Calculated properties

orthorhombic ScPTe (#62) by r2SCAN meta-GGA => real part of the relative permittivity at 633 nm 19, ε″(633 nm) 17